At the r2SCAN+rVV10 level, the reaction Zn-O + HCl → Zn-Cl + H-O of one molecule with one Zn-O bond in amorphous ZnSnO3 network (at one 2.01 Å bond picked for a low transition state, with the attacked Zn bonded to 4 O, and the leaving O to 2 Sn and 1 Zn at angles of 98° and 132° to the bond, before the molecule comes) (remark: a learned potential made the glass) shows a net charge on the attacked Zn by Bader partitioning of 1.34 e and a Bader charge on the leaving O atom of -1.28 e.